Calculations on interstitial Si in 3C-SiC (F-43m) (3C polytype, charge +1, spin 1/2, about Cs symmetry, nucleus: C with 4 Si at 1.80 to 1.89 Å, 4.01 Å from the atom with the most spin) with DFT-HSE06 (remark: this charge is never the stable one; the state is in doubt) yield an isotropic ¹³C hyperfine coupling a of 23.5 MHz, an axial ¹³C hyperfine coupling b (A∥ = a + 2b) of 1.34 MHz, a net spin on the atom (in its Voronoi cell) of 0.014 electrons, a net s spin on the atom (in its PAW sphere) of 0.003 electrons and a net p spin on the atom (in its PAW sphere) of 0.007 electrons.